Calculations on NaSrZnBi [F-43m] with PBEsol (remark: doubtful: the gap is so narrow that the bands may be inverted) yield a harmonic average of the effective mass of holes over crystal directions of 0.211 m0.